Na₆AsPS₈ (space group Pm, no. 6) / r2SCAN / static dielectric constant ε_0 5.5
YCd₂PO₆ (space group R3̄, no. 148) / PBEsol / static dielectric constant ε_0 32.1
Cs2N3I (space group P4/mbm) / PBEsol / static dielectric constant ε_0 6.9
Zn₂SnSiN₄ (space group I4̄, no. 82), under biaxial strain of -2% in the (001) plane / r2SCAN / static dielectric constant ε_0 10.3
RbCu3SSe (space group P3m1), on the lattice of CsCu3SSe / r2SCAN / static dielectric constant ε_0 7.4
Ca3SeC3 (space group P-6m2) / SG4 / static dielectric constant ε_0 17.5
LN (LiNbO₃) (space group P1̄, no. 2) / r2SCAN / static dielectric constant ε_0 16.0 [measured: LiNbO3 (R3c): static permittivity 28 (single crystal, 298 K, component along modulating field)]
SrGaAlTe4 (space group P4/nbm), on the lattice of BaGaAlTe4 / r2SCAN / static dielectric constant ε_0 12.3
zinc scandium indium oxide Zn₂Sc₃InO₈ (space group R3̄m, no. 166) / r2SCAN+D3(BJ)-ATM / static dielectric constant ε_0 14.0
RbKZn2P2 (space group P-3m1) / PBEsol (remark: doubtful) / static dielectric constant ε_0 11.9
calcium dioxide (CaO₂) (space group Pna2₁, no. 33) / r2SCAN / static dielectric constant ε_0 8.8
spinel zinc gallium oxide (space group Fd3̄m, no. 227), uniaxially strained by -0.5% along [111] / PBEsol / static dielectric constant ε_0 11.2 [measured: ZnGa2O4 (spinel, Fd-3m): static permittivity 9.8 (at 9 GHz, depends on ceramic density)]
yttrium scandium tungsten oxide YSc₅WO₁₂ (space group P1, no. 1), under biaxial strain of +2% in the (001) plane / r2SCAN / static dielectric constant ε_0 33.2
francium lutetium silver bromide Fr₂LuAgBr₆ (space group Fm3̄m, no. 225), uniaxially strained by +1.5% along [110] / r2SCAN+D3(BJ)-ATM / static dielectric constant ε_0 8.7
Rb₂MgGeTe₄ (space group I4̄2m, no. 121), under biaxial strain of +1.6% in the (100) plane / PBEsol (remark: doubtful) / static dielectric constant ε_0 10.0
Cs2LiAuF6 (space group I4/mmm), +4.5% shear strain between [110] and [001] / PBEsol / static dielectric constant ε_0 12.1